ωB97M-V//ωB97X-D3(BJ) predicts that the gas-phase dissociation Ta(OMe)3 → Ta(OMe)2 + OCH3 (remark: not checked against measurements; a ground state's spin is unsure) has a bond cleavage energy at 0 K of 4.69 eV.

B2GP-PLYP-D3(BJ)//ωB97X-D3(BJ) predicts that the unimolecular gas-phase decomposition of In(NH2) to In + NH2 (remark: not checked against measurements) has a bond cleavage energy at 0 K of 3.06 eV.

ωB97M-V//ωB97X-D3(BJ) predicts that the vapor-phase elimination of atomic F from SiF3(NiPr2) to give SiF2(NiPr2) (remark: not checked against measurements) has a bond cleavage energy at 0 K of 7.04 eV.

PBE0-D3(BJ)//ωB97X-D3(BJ) gives the CF3CH2 + CF3 dissociation channel of the isolated CF3CH2CF3 molecule (parent molecule: 1,1,1,3,3,3-hexafluoropropane) (remark: not checked against measurements) a bond cleavage energy at 0 K of 3.99 eV.

PBE0-D3(BJ)//ωB97X-D3(BJ) predicts that the Bi(SiH3) + SiH3 dissociation channel of the isolated Bi(SiH3)2 molecule (remark: not checked against measurements) has a bond cleavage energy at 0 K of 2.00 eV.

B2GP-PLYP-D3(BJ)//ωB97X-D3(BJ) predicts that the vapor-phase elimination of atomic H from HfH2F2 to give HfHF2 (remark: not checked against measurements) has a bond cleavage energy at 0 K of 3.36 eV.

ωB97M-V//ωB97X-D3(BJ) predicts that the gas-phase dissociation CHBr2 → CBr2 + H (remark: not checked against measurements) has a bond cleavage energy at 0 K of 3.72 eV.

B2GP-PLYP-D3(BJ)//ωB97X-D3(BJ) predicts that the gas-phase dissociation P(OMe)2 → P(OMe) + OCH3 (remark: not checked against measurements) has a bond cleavage energy at 0 K of 3.56 eV.

PBE0-D3(BJ)//ωB97X-D3(BJ) gives the vapor-phase elimination of atomic Cl from HfCl(OH)2 to give Hf(OH)2 (remark: not checked against measurements) a bond cleavage energy at 0 K of 5.25 eV.

B2GP-PLYP-D3(BJ)//ωB97X-D3(BJ) predicts that the gas-phase dissociation Ti(CF3)(OMe)3 → Ti(CF3)(OMe)2 + OCH3 (remark: not checked against measurements) has a bond cleavage energy at 0 K of 4.32 eV.

PBE0-D3(BJ)//ωB97X-D3(BJ) gives the gas-phase dissociation 1-C4F8 → C2F5 + C2F3 (parent molecule: octafluoro-1-butene) (remark: not checked against measurements) a bond cleavage energy at 0 K of 4.36 eV.

B2GP-PLYP-D3(BJ)//ωB97X-D3(BJ) predicts that the gas-phase dissociation CrO2Me2 → Cr(O)Me2 + O (remark: not checked against measurements; the double hybrid and the other functionals disagree; spin-contaminated) has a bond cleavage energy at 0 K of 6.36 eV.

r²SCAN-D4//ωB97X-D3(BJ) predicts that the gas-phase dissociation Se(NMe2)(OH) → Se(OH) + NMe2 (remark: not checked against measurements) has a bond cleavage energy at 0 K of 2.07 eV.

B2GP-PLYP-D3(BJ)//ωB97X-D3(BJ) predicts that homolytic cleavage of the Mo–O bond in gaseous MoO (remark: not checked against measurements) has a bond cleavage energy at 0 K of 5.45 eV.

ωB97M-V//ωB97X-D3(BJ) predicts that the vapor-phase elimination of atomic F from FeOF2 to give FeOF (remark: not checked against measurements; the double hybrid and the other functionals disagree; a ground state's spin is unsure) has a bond cleavage energy at 0 K of 3.43 eV.

r²SCAN-D4//ωB97X-D3(BJ) predicts that the gas-phase dissociation SiH3(SMe) → SiH2(SMe) + H (remark: not checked against measurements) has a bond cleavage energy at 0 K of 3.59 eV.

B2GP-PLYP-D3(BJ)//ωB97X-D3(BJ) predicts that the gas-phase dissociation CoMe2 → CoMe + CH3 (remark: not checked against measurements; spin-contaminated; an electronic state is unsure) has a bond cleavage energy at 0 K of 2.44 eV.

ωB97M-V//ωB97X-D3(BJ) gives the gas-phase dissociation InH2I → InH2 + I (remark: not checked against measurements) a bond cleavage energy at 0 K of 3.00 eV.

PBE0-D3(BJ)//ωB97X-D3(BJ) gives the gas-phase dissociation Mo(CO)4(PF3) → Mo(CO)4 + PF3 (remark: not checked against measurements) a bond cleavage energy at 0 K of 1.55 eV.

ωB97M-V//ωB97X-D3(BJ) predicts that the gas-phase dissociation Fe(C2H4)(CO)4 → Fe(C2H4)(CO)3 + CO (remark: not checked against measurements; the double hybrid and the other functionals disagree; a ground state's spin is unsure) has a bond cleavage energy at 0 K of 1.26 eV.

PBE0-D3(BJ)//ωB97X-D3(BJ) predicts that the MoO2Cl2 + H2O dissociation channel of the isolated MoO2Cl2(OH2) molecule (remark: not checked against measurements) has a bond cleavage energy at 0 K of 0.29 eV.

B2GP-PLYP-D3(BJ)//ωB97X-D3(BJ) predicts that the gas-phase dissociation InCl3(thf) → InCl3 + THF (thf: tetrahydrofuran) (remark: not checked against measurements) has a bond cleavage energy at 0 K of 1.25 eV.

ωB97M-V//ωB97X-D3(BJ) gives the gas-phase dissociation WF(OH) → WF + OH (remark: not checked against measurements; a ground state's spin is unsure) a bond cleavage energy at 0 K of 5.60 eV.

CCSD(T)//ωB97X-D3(BJ) predicts that the gas-phase dissociation BF3(OMe2) → BF2(OMe2) + F (remark: not checked against measurements) has a bond cleavage energy at 0 K of 7.45 eV.

PBE0-D3(BJ)//ωB97X-D3(BJ) predicts that the gas-phase dissociation hfac → CF3C(O)CHCO + CF3 (parent molecule: the neutral radical of the hexafluoroacetylacetonato ligand) (remark: not checked against measurements) has a bond cleavage energy at 0 K of 0.92 eV.

B2GP-PLYP-D3(BJ)//ωB97X-D3(BJ) predicts that the vapor-phase elimination of atomic H from RuH2 to give RuH (remark: not checked against measurements) has a bond cleavage energy at 0 K of 2.52 eV.

CCSD(T)//ωB97X-D3(BJ) gives the CuF + NH2 dissociation channel of the isolated CuF(NH2) molecule (remark: not checked against measurements) a bond cleavage energy at 0 K of 2.56 eV.

CCSD(T)//ωB97X-D3(BJ) gives the gas-phase dissociation FeO → Fe + O (remark: not checked against measurements; some of this molecule's thresholds have a large triples correction) a bond cleavage energy at 0 K of 4.06 eV.

PBE0-D3(BJ)//ωB97X-D3(BJ) gives the gas-phase dissociation WCl5(OEt) → WCl4(OEt) + Cl (remark: not checked against measurements) a bond cleavage energy at 0 K of 2.37 eV.

ωB97M-V//ωB97X-D3(BJ) gives the gas-phase dissociation AlMe2(dmp) → AlMe(dmp) + CH3 (dmp: 3-dimethylaminopropyl) (remark: not checked against measurements) a bond cleavage energy at 0 K of 3.81 eV.

PBE0-D3(BJ)//ωB97X-D3(BJ) predicts that the vapor-phase elimination of atomic Br from SnBrI2 to give SnI2 (remark: not checked against measurements) has a bond cleavage energy at 0 K of 1.70 eV.

B2GP-PLYP-D3(BJ)//ωB97X-D3(BJ) gives the gas-phase dissociation GaHMeCl → GaMeCl + H (remark: not checked against measurements) a bond cleavage energy at 0 K of 3.24 eV.